According to DFT-LDA, CuGa₆Ti₃Zn₂ [C2/m] (remark: doubtful: it includes the strain energy of another functional's geometry) has an energy of mixing from TiZnGa2 and TiCuGa2 in the P4/mmm structure of -9.536 meV/atom.